Simulation summary

- La-Sc-Ni compound LaSc2Ni (space group P4/mmm), (110) facet, 6.9 Å film: r2SCAN work function 3.04 eV
- barium iron hydride (BaFe2H6), (10-11)-oriented slab, about 9 Å thick (on the ordered crystal's own axes): HSE06 work function 3.26 eV
- Au-Zn compound Au4Zn (space group R-3m), (10-11) facet, 10.0 Å film: HSE06 work function 4.74 eV
- Mg5HfAg4 (space group P4/mmm), (110) surface, 8.9 Å film: HSE06 work function 3.88 eV
- Ba-Ca compound Ba5Ca (space group Amm2), (010) facet, 4.3 Å film: r2SCAN work function 2.28 eV
- Ag-In compound Ag7In3 (space group C2/m), (100) facet, 14.6 Å film: WC work function 4.05 eV
- güggenite (MgCu2O3), (010) facet, 4.7 Å film: r2SCAN work function 5.79 eV
- Ti-Co-Ga compound Ti2CoGa (space group P4/mmm), (110) facet, 5.9 Å film: r2SCAN+rVV10 work function 4.22 eV